CuAgSe$_{3}$ (No. 5) by r²SCAN => density of electronic states g(E) within roughly 0.2 eV on either side of the Fermi level 0.487 states/eV per atom
NiAuAgIn$_{2}$ (No. 156), -3% uniaxial strain along [11-20], other dimensions held by MS0 => density of electronic states g(E) within roughly 0.2 eV on either side of the Fermi level 0.457 states/eV per atom
SbInPAs (No. 160) by rev-vdW-DF2 (remark: doubtful: the cells may differ in a second way, such as a distortion that only some of them made, so their differences needn't come from the stated change) => density of electronic states g(E) within roughly 0.2 eV on either side of the Fermi level 0.188 states/eV per atom, avg. Fermi velocity v$_{F}$ 4.329 10⁵ m/s
Mg2Ti4CN (P-3m1) by SCAN => density of electronic states g(E) within roughly 0.2 eV on either side of the Fermi level 0.609 states/eV per atom